{"formula": "4H-silicon carbide", "sg": "P6_3mc", "case": "fluorine–vacancy defect pair (F_C–V_Si), 4H polytype, charge -2, spin 1/2, on the hexagonal site of Si and the quasi-cubic site of C, about C1 symmetry, nucleus: Si with 4 C at 1.83 to 1.92 Å, 1.83 Å from the atom with the most spin", "xc": "r2SCAN on HSE06 geometries", "Voronoi spin population of the atom [electrons]": 0.007}
{"formula": "beta-silicon nitride", "case": "phosphorus–vacancy defect pair (P_Si–V_N), charge -1, spin 1/2, on the N site with 3 Si at a mean 1.74 Å, about C1 symmetry, nucleus: Si with 3 N at 1.80 to 1.81 Å, 2.69 Å from the atom with the most spin", "xc": "DD-PBE0 on HSE06 geometries", "remark": "this charge is never the stable one", "Voronoi spin population of the atom [electrons]": 0.201}
{"formula": "silicon-I", "case": "gallium–indium defect pair (Ga_Si–In_Si), charge -1, spin 1/2, about C3v symmetry, nucleus: Si with 3 Si at 2.34 to 2.35 Å and 1 Ga at 2.37 Å, 2.37 Å from the atom with the most spin, mean of 3 alike", "xc": "DFT-HSE06", "Voronoi spin population of the atom [electrons]": 0.026, "atomic p spin population ρ_p (PAW sphere) [electrons]": 0.005, "N_d↑ − N_d↓ in the atom's PAW sphere [electrons]": 0.003}
{"formula": "hafnium oxide", "sg": "Pca2_1", "case": "hydrogen–hydrogen defect pair (H_i–H_i), charge +1, spin 1/2, about C1 symmetry, nucleus: Hf with 7 O at 2.05 to 2.22 Å, 4.63 Å from the atom with the most spin", "xc": "DFT-HSE06", "remark": "this charge is never the stable one; the electron may be partly the host's own", "Voronoi spin population of the atom [electrons]": 0.013, "net s-electron spin within the atom's projector augmented-wave sphere [electrons]": 0.001, "atomic p spin population ρ_p (PAW sphere) [electrons]": 0.001, "N_d↑ − N_d↓ in the atom's PAW sphere [electrons]": 0.011}
{"formula": "HZO", "sg": "Pc", "case": "carbon on the oxygen site (C_O), polar orthorhombic phase, Hf and Zr in alternate (001) planes, charge +3, spin 1/2, on the O site with 2 Hf and 2 Zr at a mean 2.19 Å, about C1 symmetry, nucleus: Hf with 7 O at 2.04 to 2.27 Å, 4.8 Å from the atom with the most spin", "xc": "DD-PBE0 on HSE06 geometries", "Voronoi spin population of the atom [electrons]": 0.004}
{"formula": "zinc-blende GaP", "sg": "F-43m", "case": "vacancy of Ga, charge -2, spin 1/2, about C3v symmetry, nucleus: P with 3 Ga at 2.32 to 2.34 Å, 3.64 Å from the atom with the most spin, mean of 3 alike", "xc": "DFT-HSE06", "Voronoi spin population of the atom [electrons]": 0.032, "net s-electron spin within the atom's projector augmented-wave sphere [electrons]": 0.003, "atomic p spin population ρ_p (PAW sphere) [electrons]": 0.016, "N_d↑ − N_d↓ in the atom's PAW sphere [electrons]": 0.001}
{"formula": "zinc-blende SiGe", "case": "phosphorus–vacancy defect pair (P_Ge–V_Si), an ordered alloy, charge -1, spin 1, about C3v symmetry, nucleus: Si with 4 Ge at 2.40 to 2.41 Å, 2.41 Å from the atom with the most spin, mean of 3 alike", "xc": "DD-PBE0 on HSE06 geometries", "remark": "the ground state is unsure", "Voronoi spin population of the atom [electrons]": 0.030}
{"formula": "α-quartz silica", "sg": "P3_221", "case": "boron–boron defect pair (B_Si–B_Si), charge -1, spin 1/2, about C1 symmetry, nucleus: Si with 4 O at 1.60 to 1.63 Å, 3.81 Å from the atom with the most spin", "xc": "DD-PBE0 on HSE06 geometries", "Voronoi spin population of the atom [electrons]": 0.001}
{"formula": "diamond-cubic Ge", "sg": "Fd-3m", "case": "vacancy of Ge next to a vacancy of Ge, at the measured lattice, charge -2, spin 1, about C2h symmetry, nucleus: Ge with 4 Ge at 2.45 to 2.46 Å, 6.19 Å from the atom with the most spin, mean of 4 alike", "xc": "DD-PBE0 on HSE06 geometries", "remark": "the ground state is unsure; probably depends on the cell's size", "Voronoi spin population of the atom [electrons]": 0.013}
{"formula": "IGZO", "sg": "P2/m", "case": "aluminum–vacancy defect pair (Al_Ga–V_Ga), Ga and Zn ordered in rows, charge -2, spin 1/2, about Cs symmetry, nucleus: Zn with 5 O at 1.99 to 2.08 Å, 2.08 Å from the atom with the most spin, mean of 2 alike", "xc": "PBEsol on HSE06 geometries", "Voronoi spin population of the atom [electrons]": 0.005}
{"formula": "C-type yttrium oxide", "case": "yttrium vacancy (V_Y), charge +1, spin 1, on the Y site with 6 O at a mean 2.28 Å, about C1 symmetry, nucleus: Y with 6 O at 2.23 to 2.32 Å, 2.28 Å from the atom with the most spin", "xc": "DD-PBE0 on HSE06 geometries", "remark": "the state is in doubt", "Voronoi spin population of the atom [electrons]": -0.002}
{"formula": "sinoite (disilicon dinitride oxide)", "case": "vacancy–hydrogen defect pair (V_N–H_i), charge -1, spin 1/2, about C1 symmetry, nucleus: Si with 1 O at 1.65 Å, 2 N at 1.75 to 1.77 Å and 1 Si at 2.52 Å, 3.11 Å from the atom with the most spin", "xc": "DFT-HSE06", "remark": "this charge is never the stable one", "Voronoi spin population of the atom [electrons]": 0.145, "net s-electron spin within the atom's projector augmented-wave sphere [electrons]": 0.040, "atomic p spin population ρ_p (PAW sphere) [electrons]": 0.051, "N_d↑ − N_d↓ in the atom's PAW sphere [electrons]": 0.003}